V2SiO5 in I41/amd
functional: HSE06 hybrid DFT
volume: 11.2 Å³ per atom

Zn3WN4 in Pmn21, (230) surface
functional: r2SCAN meta-GGA
surface energy: 1.07 J/m²